Relaxed structures from a DFT study of Y at the Σ5 (310)[001] symmetric tilt grain boundary in fcc Cu

They can include metastable forms and reference structures, such as a clean host or a free molecule. Learned potentials proposed many of the starting structures, and made any amorphous part.

A periodic cell (Cu160Y), relaxed in r2SCAN with the first 24 atoms held:
161
Lattice="7.1513 5.6536 0 -7.1513 5.6536 0 0 0 23.2678" pbc="T T T"
Cu 0.894 0.896 0
Cu -4.469 4.713 0
Cu -0.894 4.713 0
Cu 2.682 4.714 0
Cu -2.682 6.549 0
Cu 0.894 6.549 0
Cu 4.47 6.549 0
Cu -0.894 10.367 0
Cu -2.681 3.13 1.147
Cu 0.894 3.131 1.147
Cu -2.682 8.784 1.147
Cu 0.894 8.784 1.147
Cu -0.894 1.404 1.563
Cu -4.469 7.059 1.563
Cu -0.894 7.058 1.563
Cu 2.682 7.058 1.563
Cu -0.894 1.404 21.704
Cu -4.469 7.059 21.704
Cu -0.894 7.058 21.704
Cu 2.682 7.058 21.704
Cu -2.681 3.13 22.12
Cu 0.894 3.131 22.12
Cu -2.682 8.784 22.12
Cu 0.894 8.784 22.12
Cu -6.253 5.349 2.08
Cu -2.681 5.35 2.077
Cu 0.89 5.352 2.078
Cu 4.471 5.352 2.071
Cu -4.468 3.686 2.685
Cu -0.895 3.688 2.678
Cu 2.683 3.695 2.668
Cu -0.888 9.343 2.679
Cu 0.893 1.938 3.251
Cu -2.677 7.593 3.264
Cu 0.897 7.593 3.26
Cu 4.468 7.591 3.264
Cu -4.462 5.911 3.793
Cu -0.894 5.911 3.793
Cu 2.684 5.914 3.787
Cu 6.259 5.911 3.784
Cu -2.678 4.212 4.348
Cu 0.895 4.21 4.337
Cu 4.474 4.223 4.329
Cu 0.901 9.865 4.358
Cu -0.887 2.504 4.92
Cu 2.675 2.522 4.896
Cu -0.877 8.17 4.921
Cu 2.678 8.164 4.935
Cu 0.894 0.814 5.455
Cu -2.668 6.461 5.483
Cu 0.9 6.462 5.468
Cu 4.471 6.458 5.483
Cu -0.872 4.748 6.018
Cu -4.459 4.766 6.034
Cu 2.675 4.769 6.014
Cu -0.886 10.434 6.017
Cu -2.686 8.734 6.536
Cu -2.667 3.042 6.579
Cu 0.894 3.058 6.614
Cu 0.9 8.713 6.639
Cu -4.479 7.042 7.109
Cu -0.87 1.371 7.185
Cu -0.857 6.997 7.157
Cu 2.663 7.002 7.184
Cu -2.626 5.274 7.682
Cu 0.894 5.319 7.699
Cu 4.468 5.335 7.697
Cu -6.254 5.369 7.676
Cu 2.71 3.645 8.248
Cu -0.947 9.273 8.207
Cu -4.416 3.6 8.252
Cu -0.902 3.619 8.29
Cu -2.663 7.538 8.702
Cu 4.471 7.545 8.818
Cu 0.874 7.46 8.947
Cu 0.937 1.915 8.951
Cu -4.368 5.858 9.263
Cu -0.955 5.848 9.48
Cu 2.726 5.883 9.486
Cu 6.269 5.877 9.46
Cu 0.864 9.767 9.689
Cu 0.919 4.272 9.866
Cu 4.492 4.256 9.93
Cu -2.759 4.228 10.115
Cu -1.029 2.436 10.435
Cu 2.939 2.43 10.4
Cu -1.087 8.074 10.406
Cu 2.777 8.106 10.439
Cu 0.981 6.257 11.5
Cu -2.648 6.395 11.531
Cu -0.865 4.639 11.627
Cu 2.761 4.595 11.632
Y -5.682 5.903 11.631
Cu 4.463 6.468 11.578
Cu -0.986 10.259 11.631
Cu 0.948 2.853 11.693
Cu 0.829 8.574 11.692
Cu 3.036 2.417 12.822
Cu -1.122 2.47 12.803
Cu -1.197 8.092 12.825
Cu 2.855 8.153 12.799
Cu -2.778 4.322 13.135
Cu 4.487 4.319 13.333
Cu 0.906 4.411 13.38
Cu 0.86 9.832 13.617
Cu -0.993 5.901 13.768
Cu 2.741 5.946 13.756
Cu 6.265 5.928 13.801
Cu -4.395 5.91 14.028
Cu 0.862 7.492 14.241
Cu 0.932 1.987 14.262
Cu 4.471 7.586 14.482
Cu -2.676 7.576 14.608
Cu -0.903 3.666 14.95
Cu -4.416 3.632 15.004
Cu 2.696 3.688 14.978
Cu -0.963 9.305 15.046
Cu -2.633 5.306 15.58
Cu -6.268 5.428 15.604
Cu 0.891 5.371 15.559
Cu 4.463 5.372 15.568
Cu -0.868 1.416 16.08
Cu -0.848 7.031 16.098
Cu 2.649 7.038 16.074
Cu -4.499 7.091 16.166
Cu 0.888 3.099 16.638
Cu 0.895 8.747 16.608
Cu -2.668 3.079 16.69
Cu -2.696 8.774 16.735
Cu -4.468 4.796 17.224
Cu -0.873 4.779 17.241
Cu 2.665 4.797 17.239
Cu -0.892 10.463 17.245
Cu 0.888 0.847 17.817
Cu -2.671 6.49 17.773
Cu 0.898 6.49 17.795
Cu 4.466 6.487 17.779
Cu -0.889 2.529 18.347
Cu -0.879 8.193 18.339
Cu 2.673 8.189 18.327
Cu 2.668 2.55 18.375
Cu -2.681 4.236 18.916
Cu 0.892 4.232 18.926
Cu 4.47 4.246 18.937
Cu 0.899 9.884 18.903
Cu -4.464 5.926 19.469
Cu -0.896 5.929 19.471
Cu 2.682 5.93 19.475
Cu 6.254 5.926 19.482
Cu 0.892 1.953 20.018
Cu -2.679 7.608 19.998
Cu 0.896 7.608 20.005
Cu 4.466 7.606 19.999
Cu -4.47 3.696 20.582
Cu -0.897 3.699 20.59
Cu 2.681 3.708 20.604
Cu -0.89 9.351 20.588
Cu -6.252 5.355 21.183
Cu -2.683 5.356 21.187
Cu 0.89 5.359 21.186
Cu 4.472 5.358 21.195

A periodic cell (Cu160), relaxed in r2SCAN with the first 24 atoms held:
160
Lattice="7.1513 5.6536 0 -7.1513 5.6536 0 0 0 23.2678" pbc="T T T"
Cu 0.894 0.896 0
Cu -4.469 4.713 0
Cu -0.894 4.713 0
Cu 2.682 4.714 0
Cu -2.682 6.549 0
Cu 0.894 6.549 0
Cu 4.47 6.549 0
Cu -0.894 10.367 0
Cu -2.681 3.13 1.147
Cu 0.894 3.131 1.147
Cu -2.682 8.784 1.147
Cu 0.894 8.784 1.147
Cu -0.894 1.404 1.563
Cu -4.469 7.059 1.563
Cu -0.894 7.058 1.563
Cu 2.682 7.058 1.563
Cu -0.894 1.404 21.704
Cu -4.469 7.059 21.704
Cu -0.894 7.058 21.704
Cu 2.682 7.058 21.704
Cu -2.681 3.13 22.12
Cu 0.894 3.131 22.12
Cu -2.682 8.784 22.12
Cu 0.894 8.784 22.12
Cu -6.257 5.356 2.099
Cu -2.681 5.357 2.096
Cu 0.894 5.357 2.097
Cu 4.468 5.356 2.096
Cu -4.469 3.694 2.705
Cu -0.894 3.696 2.701
Cu 2.682 3.696 2.702
Cu -0.894 9.348 2.706
Cu 0.895 1.956 3.28
Cu -2.678 7.608 3.291
Cu 0.893 7.606 3.288
Cu 4.467 7.608 3.288
Cu -4.463 5.932 3.822
Cu -0.893 5.931 3.827
Cu 2.679 5.931 3.825
Cu 6.255 5.932 3.821
Cu -2.677 4.24 4.384
Cu 0.893 4.239 4.387
Cu 4.469 4.243 4.385
Cu 0.895 9.89 4.389
Cu -0.89 2.543 4.961
Cu 2.683 2.544 4.962
Cu -0.886 8.191 4.973
Cu 2.678 8.189 4.971
Cu 0.896 0.845 5.508
Cu -2.673 6.494 5.544
Cu 0.892 6.493 5.538
Cu 4.465 6.496 5.533
Cu -4.461 4.8 6.075
Cu -0.885 4.807 6.098
Cu 2.671 4.812 6.089
Cu -0.89 10.46 6.078
Cu -2.676 3.105 6.638
Cu -2.681 8.767 6.636
Cu 0.895 3.106 6.662
Cu 0.897 8.755 6.673
Cu -0.874 1.407 7.216
Cu -4.481 7.055 7.213
Cu -0.872 7.064 7.257
Cu 2.661 7.067 7.252
Cu -6.242 5.388 7.745
Cu -2.677 5.352 7.8
Cu 0.891 5.384 7.826
Cu 4.465 5.373 7.775
Cu -4.453 3.698 8.334
Cu -0.882 3.681 8.343
Cu 2.673 3.687 8.327
Cu -0.892 9.354 8.327
Cu -2.715 7.598 8.837
Cu 4.497 7.607 8.859
Cu 0.91 1.919 8.954
Cu 0.889 7.642 9.036
Cu -0.911 5.915 9.535
Cu 2.685 5.926 9.527
Cu 6.241 5.955 9.514
Cu -4.415 5.941 9.572
Cu 0.943 10.067 9.947
Cu 4.477 4.277 10.018
Cu 0.907 4.189 10.078
Cu -2.72 4.265 10.109
Cu -0.929 2.503 10.481
Cu 2.74 2.501 10.481
Cu -1.099 8.13 10.456
Cu 2.846 8.144 10.465
Cu 0.944 0.959 11.63
Cu -0.93 4.696 11.63
Cu 2.759 4.684 11.629
Cu 0.929 6.249 11.59
Cu -2.784 6.473 11.628
Cu 4.523 6.535 11.631
Cu 0.874 8.54 11.649
Cu -0.847 10.381 11.633
Cu -0.931 2.512 12.784
Cu 2.747 2.51 12.786
Cu -1.117 8.139 12.806
Cu 2.863 8.158 12.799
Cu 0.908 4.205 13.177
Cu -2.712 4.276 13.162
Cu 4.474 4.293 13.247
Cu 0.946 10.092 13.322
Cu -0.906 5.927 13.724
Cu 2.68 5.938 13.728
Cu -4.405 5.952 13.696
Cu 6.238 5.965 13.752
Cu 0.888 7.656 14.222
Cu 0.913 1.93 14.307
Cu -2.714 7.61 14.436
Cu 4.501 7.617 14.411
Cu -4.453 3.707 14.93
Cu -0.878 3.692 14.921
Cu 2.67 3.699 14.937
Cu -0.892 9.363 14.936
Cu 0.892 5.395 15.435
Cu -6.241 5.4 15.522
Cu -2.672 5.361 15.467
Cu 4.464 5.382 15.491
Cu -0.871 1.415 16.05
Cu -0.869 7.073 16.007
Cu 2.66 7.074 16.01
Cu -4.481 7.065 16.054
Cu -2.674 3.113 16.627
Cu 0.896 3.115 16.604
Cu -2.681 8.776 16.631
Cu 0.898 8.763 16.591
Cu -4.461 4.807 17.189
Cu -0.884 4.815 17.169
Cu 2.67 4.82 17.178
Cu -0.89 10.467 17.188
Cu -2.671 6.501 17.721
Cu 0.893 6.499 17.726
Cu 4.467 6.503 17.732
Cu 0.899 0.851 17.758
Cu -0.89 2.548 18.306
Cu 2.682 2.55 18.305
Cu -0.886 8.197 18.294
Cu 2.679 8.195 18.293
Cu -2.676 4.246 18.881
Cu 0.893 4.245 18.88
Cu 4.469 4.248 18.881
Cu 0.896 9.895 18.876
Cu -4.462 5.936 19.444
Cu -0.893 5.935 19.44
Cu 2.68 5.935 19.442
Cu 6.256 5.936 19.446
Cu 0.896 1.96 19.987
Cu -2.679 7.612 19.975
Cu 0.895 7.609 19.977
Cu 4.468 7.612 19.979
Cu -4.469 3.696 20.562
Cu -0.894 3.699 20.567
Cu 2.682 3.699 20.566
Cu -0.893 9.35 20.563
Cu -6.255 5.358 21.167
Cu -2.68 5.359 21.17
Cu 0.894 5.358 21.17
Cu 4.47 5.358 21.17

A periodic cell (Cu159Y), relaxed in r2SCAN with the first 24 atoms held:
160
Lattice="7.1513 5.6536 0 -7.1513 5.6536 0 0 0 23.2678" pbc="T T T"
Cu 0.894 0.896 0
Cu -4.469 4.713 0
Cu -0.894 4.713 0
Cu 2.682 4.714 0
Cu -2.682 6.549 0
Cu 0.894 6.549 0
Cu 4.47 6.549 0
Cu -0.894 10.367 0
Cu -2.681 3.13 1.147
Cu 0.894 3.131 1.147
Cu -2.682 8.784 1.147
Cu 0.894 8.784 1.147
Cu -0.894 1.404 1.563
Cu -4.469 7.059 1.563
Cu -0.894 7.058 1.563
Cu 2.682 7.058 1.563
Cu -0.894 1.404 21.704
Cu -4.469 7.059 21.704
Cu -0.894 7.058 21.704
Cu 2.682 7.058 21.704
Cu -2.681 3.13 22.12
Cu 0.894 3.131 22.12
Cu -2.682 8.784 22.12
Cu 0.894 8.784 22.12
Cu -6.259 5.355 2.086
Cu -2.685 5.356 2.087
Cu 0.897 5.357 2.082
Cu 4.473 5.354 2.086
Cu -4.472 3.693 2.692
Cu -0.893 3.699 2.682
Cu 2.686 3.698 2.685
Cu -0.893 9.348 2.691
Cu 0.892 1.951 3.274
Cu -2.681 7.606 3.265
Cu 0.897 7.603 3.275
Cu 4.468 7.601 3.273
Cu -4.476 5.926 3.803
Cu -0.888 5.928 3.799
Cu 2.69 5.925 3.805
Cu 6.255 5.925 3.812
Cu -2.682 4.229 4.356
Cu 0.904 4.24 4.351
Cu 4.474 4.23 4.37
Cu 0.889 9.884 4.365
Cu -0.899 2.54 4.929
Cu 2.692 2.54 4.933
Cu -0.896 8.187 4.944
Cu 2.687 8.176 4.949
Cu 0.89 0.832 5.502
Cu -2.681 6.491 5.473
Cu 0.907 6.482 5.506
Cu 4.47 6.484 5.512
Cu -4.467 4.777 6.033
Cu -0.889 4.797 6.03
Cu 2.703 4.807 6.062
Cu -0.902 10.446 6.072
Cu -2.683 3.09 6.635
Cu 0.899 3.114 6.578
Cu -2.679 8.743 6.647
Cu 0.893 8.731 6.613
Cu -0.902 1.424 7.169
Cu -4.456 7.032 7.167
Cu -0.901 7.039 7.188
Cu 2.707 7.062 7.237
Cu -6.234 5.314 7.715
Cu -2.687 5.355 7.673
Cu 0.91 5.373 7.735
Cu 4.476 5.382 7.796
Cu -4.493 3.678 8.311
Cu -0.864 3.705 8.278
Cu 2.664 3.656 8.27
Cu -0.88 9.297 8.315
Cu 0.932 1.95 8.77
Cu -2.703 7.47 8.906
Cu 0.872 7.608 8.865
Cu 4.508 7.657 8.985
Cu 6.363 5.911 9.339
Cu -4.582 5.9 9.488
Cu -0.825 5.95 9.491
Cu 2.698 5.918 9.512
Cu 4.43 4.047 9.9
Cu -2.671 4.436 9.862
Cu 0.928 4.287 9.982
Cu 0.766 9.913 10.21
Cu -0.642 2.508 10.429
Cu 2.622 2.441 10.463
Cu -0.912 8.146 10.486
Cu 2.531 8.163 10.45
Cu 0.904 0.828 11.622
Cu -2.638 2.995 11.64
Cu 2.627 4.586 11.63
Cu -4.418 4.747 11.632
Cu -0.881 4.744 11.632
Y 4.933 6.055 11.636
Cu 0.901 6.534 11.63
Cu -2.68 6.614 11.637
Cu 2.61 2.439 12.803
Cu -0.632 2.505 12.835
Cu -0.906 8.146 12.778
Cu 2.525 8.168 12.816
Cu 0.761 9.916 13.049
Cu 0.931 4.29 13.282
Cu 4.425 4.039 13.361
Cu -2.672 4.446 13.407
Cu -4.59 5.898 13.777
Cu 2.699 5.919 13.753
Cu -0.82 5.951 13.774
Cu 6.363 5.911 13.932
Cu 4.51 7.661 14.281
Cu -2.704 7.464 14.35
Cu 0.873 7.611 14.403
Cu 0.932 1.951 14.503
Cu -0.883 9.295 14.949
Cu -4.493 3.679 14.957
Cu -0.865 3.706 14.986
Cu 2.664 3.655 14.996
Cu 0.912 5.374 15.531
Cu 4.475 5.38 15.466
Cu -6.234 5.313 15.551
Cu -2.687 5.357 15.595
Cu 2.708 7.06 16.029
Cu -0.904 1.425 16.099
Cu -4.454 7.031 16.098
Cu -0.9 7.04 16.078
Cu -2.683 3.092 16.632
Cu -2.677 8.742 16.618
Cu 0.899 3.114 16.689
Cu 0.894 8.731 16.654
Cu -4.467 4.778 17.235
Cu -0.89 4.798 17.235
Cu 2.703 4.806 17.206
Cu -0.904 10.445 17.192
Cu 0.891 0.832 17.763
Cu -2.678 6.491 17.793
Cu 0.907 6.483 17.761
Cu 4.47 6.484 17.753
Cu -0.901 2.54 18.338
Cu 2.691 2.539 18.334
Cu -0.895 8.187 18.324
Cu 2.687 8.176 18.318
Cu -2.681 4.231 18.911
Cu 0.904 4.241 18.915
Cu 4.475 4.229 18.896
Cu 0.888 9.884 18.901
Cu -4.476 5.927 19.464
Cu -0.887 5.929 19.468
Cu 2.689 5.924 19.463
Cu 6.255 5.924 19.454
Cu 0.892 1.952 19.992
Cu -2.679 7.607 20.002
Cu 0.898 7.603 19.991
Cu 4.469 7.601 19.993
Cu -4.472 3.692 20.575
Cu -0.893 3.7 20.585
Cu 2.685 3.697 20.583
Cu -0.894 9.348 20.578
Cu -6.26 5.356 21.18
Cu -2.684 5.357 21.179
Cu 0.899 5.357 21.186
Cu 4.474 5.355 21.18

A slab (Cu159Y), relaxed in r2SCAN with the first 24 atoms held:
160
Lattice="7.1513 5.6536 0 -7.1513 5.6536 0 0 0 35.08" pbc="T T F"
Cu -0.896 1.426 16.55
Cu -4.472 7.081 16.55
Cu -0.896 7.08 16.55
Cu 2.679 7.08 16.55
Cu -2.684 3.153 16.962
Cu 0.891 3.153 16.962
Cu -2.684 8.807 16.962
Cu 0.891 8.807 16.962
Cu 0.891 0.918 18.105
Cu -4.472 4.739 18.09
Cu -0.896 4.739 18.09
Cu 2.679 4.74 18.09
Cu -2.684 6.572 18.105
Cu 0.891 6.572 18.105
Cu 4.467 6.572 18.105
Cu -0.896 10.393 18.09
Cu -2.684 3.146 19.253
Cu 0.891 3.147 19.253
Cu -2.684 8.8 19.253
Cu 0.891 8.8 19.253
Cu -0.896 1.416 19.671
Cu -4.472 7.071 19.671
Cu -0.896 7.07 19.671
Cu 2.679 7.07 19.671
Cu -4.465 4.873 6.497
Cu -0.889 4.874 6.497
Cu 2.686 4.873 6.497
Cu -0.889 10.527 6.497
Cu 0.899 0.873 7.001
Cu -2.677 6.527 7.001
Cu 0.899 6.527 7.001
Cu 4.474 6.527 7.001
Cu -0.889 2.56 7.477
Cu 2.686 2.56 7.477
Cu -0.889 8.213 7.477
Cu 2.687 8.213 7.477
Cu -2.677 4.226 8.012
Cu 0.898 4.226 8.012
Cu 4.474 4.226 8.012
Cu 0.899 9.879 8.012
Cu -4.466 5.981 8.636
Cu -0.89 5.981 8.636
Cu 2.686 5.981 8.636
Cu 6.261 5.981 8.636
Cu 0.897 2.027 9.194
Cu -2.678 7.681 9.193
Cu 0.897 7.681 9.193
Cu 4.473 7.681 9.193
Cu -0.891 9.363 9.75
Cu -4.467 3.709 9.75
Cu -0.891 3.709 9.751
Cu 2.684 3.709 9.75
Cu -6.255 5.392 10.312
Cu -2.679 5.392 10.312
Cu 0.896 5.392 10.312
Cu 4.472 5.392 10.312
Cu -0.892 1.436 10.885
Cu -4.467 7.09 10.884
Cu -0.891 7.089 10.884
Cu 2.684 7.09 10.884
Cu -2.68 3.132 11.454
Cu 0.896 3.132 11.454
Cu -2.68 8.786 11.454
Cu 0.896 8.786 11.454
Cu -4.467 4.827 12.017
Cu -0.892 4.827 12.018
Cu 2.683 4.827 12.017
Cu -0.892 10.48 12.017
Cu 0.895 0.863 12.578
Cu -2.68 6.516 12.578
Cu 0.895 6.516 12.578
Cu 4.471 6.516 12.578
Cu -0.893 2.563 13.145
Cu 2.683 2.563 13.145
Cu -0.893 8.216 13.145
Cu 2.682 8.216 13.145
Cu -2.683 4.262 13.719
Cu 0.893 4.261 13.719
Cu 4.469 4.262 13.718
Cu 0.893 9.915 13.718
Cu -4.471 5.955 14.284
Cu -0.895 5.955 14.285
Cu 2.68 5.955 14.284
Cu 6.256 5.955 14.284
Cu 0.892 1.978 14.824
Cu -2.683 7.631 14.824
Cu 0.892 7.631 14.824
Cu 4.467 7.631 14.824
Cu -4.472 3.718 15.403
Cu -0.896 3.718 15.404
Cu 2.68 3.718 15.403
Cu -0.896 9.372 15.403
Cu -6.259 5.379 16.006
Cu -2.684 5.379 16.006
Cu 0.892 5.379 16.006
Cu 4.468 5.379 16.006
Cu -6.251 5.375 20.199
Cu -2.678 5.371 20.205
Cu 0.883 5.372 20.205
Cu 4.456 5.375 20.198
Cu -4.465 3.712 20.803
Cu -0.897 3.702 20.81
Cu 2.672 3.713 20.803
Cu -0.897 9.377 20.789
Cu 0.895 1.968 21.393
Cu -2.683 7.627 21.392
Cu 0.891 7.628 21.393
Cu 4.464 7.621 21.393
Cu -4.453 5.947 21.934
Cu -0.895 5.939 21.936
Cu 2.664 5.947 21.933
Cu 6.257 5.955 21.916
Cu -2.671 4.243 22.503
Cu 0.881 4.243 22.504
Cu 4.461 4.267 22.473
Cu 0.902 9.922 22.472
Cu -0.894 8.223 23.046
Cu -0.894 2.541 23.089
Cu 2.681 2.563 23.071
Cu 2.681 8.216 23.072
Cu 0.913 0.863 23.636
Cu -2.659 6.513 23.644
Cu 0.87 6.511 23.643
Cu 4.451 6.516 23.636
Cu -0.895 10.504 24.148
Cu -4.435 4.826 24.19
Cu -0.896 4.802 24.22
Cu 2.647 4.827 24.19
Cu -2.676 8.808 24.722
Cu 0.888 8.807 24.722
Cu -2.674 3.096 24.802
Cu 0.884 3.097 24.803
Cu -4.421 7.094 25.337
Cu 2.633 7.093 25.337
Cu -0.893 1.4 25.369
Cu -0.893 7.117 25.35
Cu -6.213 5.418 25.862
Cu -2.599 5.409 25.941
Cu 0.811 5.408 25.941
Cu 4.425 5.418 25.862
Cu -4.464 3.706 26.405
Cu 2.678 3.706 26.405
Cu -0.893 9.464 26.37
Cu -0.894 3.658 26.487
Cu -2.601 7.773 27.029
Cu 0.818 7.774 27.029
Cu 0.95 1.842 27.135
Cu 4.417 7.496 27.134
Cu -4.268 5.973 27.609
Cu 2.484 5.973 27.608
Cu 6.259 5.916 27.654
Cu -2.829 4.041 28.106
Cu 1.044 4.041 28.106
Cu 4.318 4.435 28.091
Cu 1.05 10.09 28.092
Y -0.893 5.977 28.367
Cu 2.846 2.53 28.623
Cu -0.893 2.617 28.619
Cu 2.52 8.183 28.623
Cu -0.892 8.806 28.64

A slab (Cu159Y), relaxed in r2SCAN with the first 24 atoms held:
160
Lattice="7.1513 5.6536 0 -7.1513 5.6536 0 0 0 35.08" pbc="T T F"
Cu -0.896 1.426 16.55
Cu -4.472 7.081 16.55
Cu -0.896 7.08 16.55
Cu 2.679 7.08 16.55
Cu -2.684 3.153 16.962
Cu 0.891 3.153 16.962
Cu -2.684 8.807 16.962
Cu 0.891 8.807 16.962
Cu 0.891 0.918 18.105
Cu -4.472 4.739 18.09
Cu -0.896 4.739 18.09
Cu 2.679 4.74 18.09
Cu -2.684 6.572 18.105
Cu 0.891 6.572 18.105
Cu 4.467 6.572 18.105
Cu -0.896 10.393 18.09
Cu -2.684 3.146 19.253
Cu 0.891 3.147 19.253
Cu -2.684 8.8 19.253
Cu 0.891 8.8 19.253
Cu -0.896 1.416 19.671
Cu -4.472 7.071 19.671
Cu -0.896 7.07 19.671
Cu 2.679 7.07 19.671
Cu -4.465 4.873 6.497
Cu -0.889 4.873 6.497
Cu 2.687 4.873 6.498
Cu -0.89 10.527 6.498
Cu 0.899 0.873 7.001
Cu -2.677 6.526 7.001
Cu 0.899 6.526 7.001
Cu 4.474 6.527 7.002
Cu -0.889 2.559 7.477
Cu 2.686 2.559 7.477
Cu -0.889 8.213 7.478
Cu 2.687 8.213 7.477
Cu -2.677 4.226 8.012
Cu 0.898 4.226 8.012
Cu 4.474 4.226 8.013
Cu 0.899 9.88 8.013
Cu -4.466 5.981 8.636
Cu -0.89 5.98 8.636
Cu 2.686 5.981 8.636
Cu 6.262 5.981 8.637
Cu 0.897 2.027 9.194
Cu -2.678 7.681 9.193
Cu 0.897 7.681 9.193
Cu 4.473 7.681 9.194
Cu 2.684 3.709 9.75
Cu -4.467 3.709 9.75
Cu -0.891 3.709 9.75
Cu -0.891 9.363 9.75
Cu -6.255 5.392 10.312
Cu -2.679 5.392 10.312
Cu 0.896 5.392 10.312
Cu 4.472 5.392 10.312
Cu -0.891 1.436 10.885
Cu -4.467 7.089 10.885
Cu -0.891 7.089 10.884
Cu 2.684 7.089 10.885
Cu -2.68 3.132 11.455
Cu 0.896 3.132 11.454
Cu -2.68 8.786 11.454
Cu 0.896 8.786 11.454
Cu -4.467 4.826 12.017
Cu -0.892 4.826 12.017
Cu 2.684 4.827 12.017
Cu -0.892 10.48 12.017
Cu 0.895 0.862 12.578
Cu -2.68 6.516 12.579
Cu 0.895 6.516 12.579
Cu 4.471 6.516 12.579
Cu -0.893 2.562 13.146
Cu 2.683 2.562 13.145
Cu -0.893 8.216 13.145
Cu 2.682 8.216 13.146
Cu -2.683 4.261 13.719
Cu 0.893 4.261 13.719
Cu 4.469 4.261 13.718
Cu 0.893 9.915 13.718
Cu -4.471 5.954 14.284
Cu -0.895 5.954 14.285
Cu 2.68 5.954 14.284
Cu 6.256 5.954 14.284
Cu 0.892 1.977 14.824
Cu -2.683 7.631 14.825
Cu 0.892 7.631 14.824
Cu 4.468 7.631 14.824
Cu -4.472 3.718 15.404
Cu -0.896 3.718 15.404
Cu 2.68 3.717 15.404
Cu -0.896 9.371 15.404
Cu -6.259 5.379 16.006
Cu -2.684 5.379 16.006
Cu 0.892 5.379 16.006
Cu 4.468 5.379 16.006
Cu -6.259 5.372 20.202
Cu -2.684 5.373 20.201
Cu 0.89 5.372 20.201
Cu 4.466 5.372 20.202
Cu -4.472 3.712 20.803
Cu -0.897 3.711 20.804
Cu 2.678 3.71 20.804
Cu -0.897 9.365 20.801
Cu 0.891 1.969 21.393
Cu -2.683 7.624 21.39
Cu 0.891 7.624 21.39
Cu 4.468 7.623 21.392
Cu -4.468 5.945 21.93
Cu -0.896 5.944 21.932
Cu 2.679 5.944 21.929
Cu 6.256 5.943 21.926
Cu -2.679 4.254 22.49
Cu 0.891 4.255 22.491
Cu 4.47 4.253 22.493
Cu 0.892 9.907 22.492
Cu -0.893 2.555 23.07
Cu 2.682 2.558 23.069
Cu -0.894 8.216 23.065
Cu 2.681 8.212 23.069
Cu 0.89 0.854 23.631
Cu -2.679 6.517 23.634
Cu 0.891 6.518 23.634
Cu 4.474 6.508 23.631
Cu -4.467 4.82 24.188
Cu -0.894 4.819 24.202
Cu 2.679 4.821 24.189
Cu -0.893 10.472 24.199
Cu -2.676 3.113 24.765
Cu 0.888 3.112 24.765
Cu -2.68 8.787 24.773
Cu 0.893 8.788 24.772
Cu -0.893 1.415 25.348
Cu -4.472 7.089 25.326
Cu -0.893 7.106 25.331
Cu 2.685 7.089 25.326
Cu -6.247 5.418 25.887
Cu -2.683 5.402 25.878
Cu 0.895 5.401 25.878
Cu 4.459 5.418 25.887
Cu -4.445 3.712 26.43
Cu -0.893 3.665 26.436
Cu 2.66 3.712 26.43
Cu -0.892 9.367 26.5
Cu -2.655 7.634 27.05
Cu 0.872 7.634 27.049
Cu 0.912 1.94 27.096
Cu 4.456 7.593 27.095
Cu -0.892 5.902 27.546
Cu -4.402 5.98 27.616
Cu 2.618 5.978 27.615
Cu 6.259 5.915 27.666
Cu -2.667 4.251 28.094
Cu 0.883 4.252 28.093
Cu 4.399 4.331 28.064
Cu 0.969 9.985 28.064
Cu -0.892 2.589 28.588
Cu 2.74 2.631 28.594
Cu 2.628 8.284 28.593
Y -0.891 8.187 29.135
